First-principles data

1. Ag₂InGaO₄ (space group P-3m1, no. 164), O-site vacancy (V_O), Wyckoff position 2d (1/3, 2/3, 0.42): DD-RSH-CAM (remark: further charges may be stable) (2+/+) double donor level above the valence band 1.32 eV, (2+/+) double donor level below the conduction band 1.10 eV, (+/0) donor level above the valence band 1.88 eV, (+/0) donor level below the conduction band 0.53 eV
2. tetragonal dysprosium niobate, Mg-for-Dy substitution (Mg_Dy): HSE06 (remark: 4f levels left out) (2+/+) double donor level above the valence band 0.83 eV, (2+/+) double donor level below the conduction band 4.63 eV, (+/-) transition level above the valence band 1.18 eV, (+/-) transition level below the conduction band 4.28 eV
3. Cu2Al2Se3S (space group C2), V on Cu's site: DD-RSH-CAM (+/0) donor level above the valence band 2.53 eV, (+/0) donor level below the conduction band 0.68 eV, (0/-) acceptor level above the valence band 2.97 eV, (0/-) acceptor level below the conduction band 0.24 eV
4. CdZnSe₂ (space group I-42d, no. 122), Li-for-Zn substitution (Li_Zn): DD-RSH-CAM (remark: further charges may be stable) (+/-) transition level above the valence band 0.38 eV, (+/-) transition level below the conduction band 2.07 eV
5. As2Se3 (space group P-1), Mg on As's site, site 2i at 0.06 0.13 0.16: r²SCAN+rVV10 with HSE06 band edges (remark: further charges may be stable) (+/-) transition level above the valence band 0.51 eV, (+/-) transition level below the conduction band 1.39 eV
6. tungsten trioxide (space group Pbcm, no. 57), O-site vacancy (V_O), Wyck. 4d, x/a = 0.5, y/b = 0.74, z/c = 0.25: r²SCAN with HSE06 band edges (remark: further charges may be stable; The perfect crystal gains by a distortion that a defect or a carrier set off in another calculation, so it is probably unstable at 0 K, and these numbers are for the undistorted form) (2+/+) double donor level above the valence band 2.73 eV, (2+/+) double donor level below the conduction band 0.02 eV, (+/0) donor level above the valence band 2.75 eV, (+/0) donor level below the conduction band 0.00 eV
7. stannite-type copper cadmium tin sulfide, Mg-for-Cu substitution (Mg_Cu): r²SCAN with HSE06 band edges (+/0) donor level above the valence band 1.05 eV, (+/0) donor level below the conduction band 0.01 eV
8. TlI-type tin monosulfide, F-for-S substitution (F_S): HSE06 (remark: By its imaginary polar vibration the perfect crystal would distort at 0 K, and these numbers are for the undistorted form) (+/0) donor level above the valence band 0.57 eV, (+/0) donor level below the conduction band 0.00 eV
9. LaPdBi (space group F-43m, no. 216), Te-for-Bi substitution (Te_Bi): HSE06 (+/0) donor level above the valence band 0.46 eV, (+/0) donor level below the conduction band 0.01 eV
10. benitoite-type KMgP₃O₉, N-for-O substitution (N_O), on the crystallographic 6k site with (x, y, z) = (0.43, 0.28, 0.25): r²SCAN with HSE06 band edges (remark: further charges may be stable) (0/-) acceptor level above the valence band 2.51 eV, (0/-) acceptor level below the conduction band 4.50 eV
11. NaZnP (space group P4/nmm, no. 129), H interstitial (Hᵢ): r²SCAN with HSE06 band edges (+/-) transition level above the valence band 0.95 eV, (+/-) transition level below the conduction band 0.81 eV
12. calcium ferrite-type strontium scandate, Sc-site vacancy (V_Sc), multiplicity 4, Wyckoff letter c, fractional position 0.07, 0.25, 0.39: r²SCAN with HSE06 band edges (remark: further charges may be stable) (2-/3-) triple acceptor level above the valence band 1.97 eV, (2-/3-) triple acceptor level below the conduction band 3.18 eV
13. cuprous oxide (space group Pn-3m, no. 224), Cd-for-Cu substitution (Cd_Cu): HSE06 (+/0) donor level above the valence band 1.27 eV, (+/0) donor level below the conduction band 0.76 eV, (0/-) acceptor level above the valence band 1.84 eV, (0/-) acceptor level below the conduction band 0.19 eV
14. Au₂O(SeO₃)₂ (space group Pba2, no. 32), H interstitial (Hᵢ): HSE06 (+/0) donor level above the valence band 2.18 eV, (+/0) donor level below the conduction band 0.82 eV, (0/-) acceptor level above the valence band 2.50 eV, (0/-) acceptor level below the conduction band 0.50 eV
15. SrLaAgSe2S (space group Cmcm), Fe on La's site: DD-RSH-CAM (remark: further charges may be stable) (3+/0) transition level above the valence band 0.13 eV, (3+/0) transition level below the conduction band 2.42 eV, (0/-) acceptor level above the valence band 0.93 eV, (0/-) acceptor level below the conduction band 1.63 eV
16. Mg₂CdO₃ (space group P-3m1, no. 164), In-for-Cd substitution (In_Cd): HSE06 (+/0) donor level above the valence band 3.62 eV, (+/0) donor level below the conduction band 0.03 eV
17. spinel Sn3N4 (space group Fd-3m), Al on Sn's site, site 16d at 0.5 0.5 0.5: r²SCAN with HSE06 band edges (remark: further charges may be stable) (0/-) acceptor level above the valence band 0.27 eV, (0/-) acceptor level below the conduction band 1.37 eV
18. Hf₃Ni₄Bi₄ (space group I-42m, no. 121), H interstitial (Hᵢ): HSE06 (+/0) donor level above the valence band 0.56 eV, (+/0) donor level below the conduction band 0.00 eV
19. β-yttrium borohydride, Si-for-B substitution (Si_B): HSE06 (+/0) donor level above the valence band 4.80 eV, (+/0) donor level below the conduction band 1.09 eV, (0/-) acceptor level above the valence band 5.07 eV, (0/-) acceptor level below the conduction band 0.82 eV
20. MgCd2S3 (space group Imm2), In on Cd's site: HSE06 (remark: further charges may be stable) (+/0) donor level above the valence band 2.73 eV, (+/0) donor level below the conduction band 0.05 eV
21. CdInSbTe (space group R3m, no. 160), Sb on the Te site (Sb_Te): DD-RSH-CAM (0/-) acceptor level above the valence band 0.03 eV, (0/-) acceptor level below the conduction band 0.95 eV
22. molybdenite (molybdenum disulfide) (space group P6₃/mmc, no. 194), O-for-S substitution paired with a Re-for-Mo substitution (O_S–Re_Mo): HSE06 (remark: at or just beyond a band edge in HSE06) (0/-) acceptor level above the valence band 1.47 eV, (0/-) acceptor level below the conduction band -0.04 eV
23. barium copper sulfur fluoride (space group P4/nmm, no. 129), Mg-for-Cu substitution (Mg_Cu): HSE06 (remark: further charges may be stable) (+/-) transition level above the valence band 2.64 eV, (+/-) transition level below the conduction band 0.12 eV
24. delafossite AgRhO2 (space group R-3m), Rh on Ag's site: HSE06 (+/0) donor level above the valence band 0.23 eV, (+/0) donor level below the conduction band 1.88 eV, (0/-) acceptor level above the valence band 1.54 eV, (0/-) acceptor level below the conduction band 0.56 eV